First-principles data

formula & case & method & remark & result \\
\hline
clean TiN(100) slab & surface Ti atom (bonded to 5 N, and to I of the adsorbate; level with the adsorbate-free surface's top heavy atom; one of 4 alike) beside intact adsorbed SiI4, adsorption density 0.86 nm⁻² & r2SCAN ΔSCF on r2SCAN+rVV10 geometries & its lab check passed, but had no case like this; partly dissociated, with a bond stretched by over 18%; its calibration, in a metal, may not carry over; at best metastable, as a reacted form is lower & Ti 2p3/2 BE (vs. E$_{F}$, one-point calibration to experiment) 455.06 eV \\
hydroxylated anatase TiO$_{2}$(001) surface (4.7 terminal OH/nm²) & surface Ti atom (bonded to 6 O; 1.4 Å below the adsorbate-free surface's top heavy atom) beside intact adsorbed HfI4, adsorption density 0.78 nm⁻² & PBEsol ΔSCF on r2SCAN+rVV10 geometries & its lab check passed, but had no case like this; the real surface's full reconstruction is left out; its calibration, in a metal, may not carry over; less sure, as electrons probably drifted into a level that the hole pulls down; less sure for a transition metal in a compound & E$_{B}$(Ti 2p3/2) (adsorbate-free surface E$_{vac}$ = 0, calibrated to one experimental line) 462.51 eV \\
orthorhombic Hf0.5Zr0.5O2 between TiN(111) electrodes & Ti atom (bonded to 2 O at 1.97 to 2.21 Å, 3 N at 1.99 to 2.10 Å and 1 F at 2.22 Å; bonded to the added F; in the electrode's outer plane that the polarization points towards) at interstitial F (1.1 Å outside the electrode's outer plane that the polarization points towards) in a stack & r2SCAN ΔSCF & atoms' shifts narrowly missed their lab check; one small model of the interface; the stack's own moments are left out & Fermi-level-referenced Ti 2p3/2 binding energy (calibrated with one measured line) 454.88 eV; Ti 2p BE shift vs. the mean BE inside the defect-free electrode -0.23 eV \\
clean (0001) surface of titanium & surface Ti atom (bonded to 11 Ti, and to Mo and Cl of the adsorbate; 0.3 Å below the adsorbate-free surface's top heavy atom) beside the adsorbed product of the step MoCl5 → MoCl4* + Cl*, adsorption density 0.84 nm⁻² & PBEsol ΔSCF on r2SCAN+rVV10 geometries & its lab check passed, but had no case like this; the product may have lower forms & Ti 2p3/2 BE (vs. E$_{F}$, one-point calibration to experiment) 453.42 eV; Ti 2p3/2 chemical shift referenced to the substrate's own Ti 2p3/2 line -0.32 eV \\
clean C54-TiSi$_{2}$(001) & surface Ti atom (bonded to 8 Si, and to F of the adsorbate; 0.1 Å above the adsorbate-free surface's top heavy atom) beside reacted SiMe3F (split into C3H9Si (on Si and Ti) and F (on Ti)), adsorption density 0.64 nm⁻² & PBEsol ΔSCF on r2SCAN+rVV10 geometries & its lab check passed, but had no case like this; the thin slab distorts; the surface is metastable, as it has a lower form; its calibration, in a metal, may not carry over; other products may be lower & Ti 2p3/2 BE (vs. E$_{F}$, one-point calibration to experiment) 454.44 eV \\
(101) face of alpha-cristobalite SiO$_{2}$ carrying 4.9 hydroxyls per square nanometre as single silanols & Ti atom (in C12H21O5Ti; bonded to 2 O and 3 C, and to O of the surface) of the adsorbed product of the step O-Ti(C5Me5)(OMe)2* + O3 → O-Ti(OMe)2(C5Me5O3)* (earlier: Ti(C5Me5)(OMe)3 binds at O-H and loses OMe as MeOH), adsorption density 0.61 nm⁻² & r2SCAN ΔSCF on r2SCAN+rVV10 geometries & its lab check passed, but had no case like this; its calibration, in a metal, may not carry over; the product may have lower forms; less sure for a transition metal in a compound & E$_{B}$(Ti 2p3/2) (adsorbate-free surface E$_{vac}$ = 0, calibrated to one experimental line) 462.37 eV \\